| Formula | Symmetry | Case | Theory | Result | lab value |
|---|---|---|---|---|---|
| α-AlF3 | R-3c | +1.5% shear strain between [1-100] and [11-20] | PBEsol | static dielectric constant ε0 5 | unstrained AlF3 (R-3c): static permittivity = 6 |
| Mg5ZnO6 | Cmmm | - | LDA | calculated smallest direct gap 3.833 eV | - |
| Ga3Al3N2As4 | P3m1 | - | PBEsol | mass per unit volume 4.626 g cm⁻³; ⟨dNN⟩ 2.190 Å; a-axis length 3.721 Å; lattice constant c 18.50 Å; Ga-site bond distance averaged over the first neighbor shell 2.259 Å | - |
| gamma TiAl | - | - | SevenNet-l3i5 (machine-learned potential) | lowest optical-branch frequency at the BZ center (negative for an imaginary mode) 260.5 cm^-1 | - |